{"compound": "WSO6", "space_group": "P4mm", "method": "DFT (PBEsol)", "remark": "doubtful", "harmonic mean of the directional hole effective masses [m_0]": 1.460}
{"compound": "ScBN2", "space_group": "Pmm2", "method": "rev-vdW-DF2", "harmonic mean of the directional hole effective masses [m_0]": 1.263}